We ran PBEsol on Cs<sub>5</sub>CoSO<sub>2</sub> in No. 123 and found that its E<sub>f</sub> is -1.04 eV per atom. When Fe7Al in Fm-3m is calculated with PBEsol, the E<sub>f</sub> is 0.01 eV per atom. We ran r2SCAN on FrKLuAgCl<sub>6</sub> in No. 216 and found that its E<sub>f</sub> is -2.08 eV per atom. We ran HSE06 on NbTaCo3Ir in R3m (remark: doubtful) and found that its E<sub>f</sub> is -0.29 eV per atom. We ran PBEsol on NbAg<sub>4</sub> in No. 166 and found that its E<sub>f</sub> is 0.10 eV per atom. When SiTe2 in I4/mcm is calculated with HSE06, the E<sub>f</sub> is 0.38 eV per atom. We ran optB88-vdW on RhPtCuAl<sub>3</sub> in No. 25 (remark: doubtful: it includes the strain energy of another functional's geometry) and found that its E<sub>f</sub> is -0.30 eV per atom. We ran HSE06 on Fr<sub>2</sub>AgBr<sub>6</sub> in No. 225 (remark: doubtful: it includes the strain energy of another functional's geometry) and found that its E<sub>f</sub> is -0.86 eV per atom.